[r²SCAN] perovskite gadolinium nickelate (space group Pnma, no. 62): ρ_calc = 8.17 g/cm^3, energy relative to competing phases = -66 meV atom⁻¹, cohesive energy (E_coh) = 5.90 eV per atom, DOS(EF) = 0.11 per eV per atom